Compound, Functional, Remark, 0 K thermochemical threshold energy [eV]
electron-impact cracking of Co(CO)(NO) gas to Co(CO)⁺ + NO + 2e⁻, CCSD(T)//ωB97X-D3(BJ), not checked against measurements; a large triples correction, 9.01